Calculated properties

compound & symmetry & theory & V/N [Å³ per atom] \\
\hline
WAl3 & Fmmm & EAM (force field) & 16.8 \\
VRu2Zn & Immm & PET-OMAD-S (machine-learned potential) & 13.0 \\